First-principles data

1. Ba<sub>2</sub>ZrO<sub>6</sub>Te in Cm: r²SCAN magnetic moment 0.0 μB/atom